Computed values

CsAuF6 (No. 148), -3% (10-10) biaxial strain, out-of-plane dimension fixed | SOGGA11-X | calculated direct gap E_g,dir: 7.068 eV
Li4HgN2 (R-3m) | PET-OMAD-S (machine-learned potential) (remark: without LO-TO splitting) | maximum zone-center phonon frequency (no LO-TO splitting): 637 1/cm
Cu2Bi2O2SSe (No. 99), uniaxial strain ε = +1.2% along [001] | MACE-MPA-0+D3(BJ) (machine-learned potential) | softest optical mode frequency at q = 0 (negative if unstable): 53.09 1/cm
Ca2SiGeO6 (No. 225) | PBEsol | B_0: 211 GPa
AgCuIn2 (Amm2) | PET-OMat-S (machine-learned potential) | B_0: 61 GPa
B3N2P (No. 119), uniaxial strain ε = -0.8% along [110] | r2SCANh | calculated direct gap E_g,dir: 2.572 eV
CsMgAgS2 (No. 67), (010) plane strained biaxially by +3% | r2SCAN+D3(BJ)-ATM+SOC | calculated band gap E_g: 2.92 eV
K2LaYO4 (P2/m), +3.38% shear strain between [010] and [001] | HSE06 | calculated direct gap E_g,dir: 5.077 eV
Y2ScGaN4 (No. 47), using the Y2ScInN4 cell parameters | PBEsol | calculated direct gap E_g,dir: 0.327 eV
MgCN2 (No. 166), (0001) plane strained biaxially by -1% | r²SCAN (remark: without LO-TO splitting) | maximum zone-center phonon frequency (no LO-TO splitting): 2151 1/cm
Na3TaSe3S (Cm) | N12 | volume per atom: 30.8 A^3/atom
PtPd2Tl (No. 12) | PBEsol+DMFT | maximum dynamically screened moment of a d shell in the paramagnetic state: 0.038 Bohr magnetons | maximum short-time (τ = 0) d-shell moment: 0.712 Bohr magnetons | quasi-particle mass in units of the bare band mass: 1.036